Simulation summary

Crystal & Space group & Method & a [Å] & Lattice parameter c [Å] & Calculated density [g cm⁻³] & Mean nearest-neighbour distance [Å] \\
\hline
TiMg$_{2}$SiO$_{6}$ & #146 & r²SCAN & 4.916 & 13.55 & 3.876 & 1.854 \\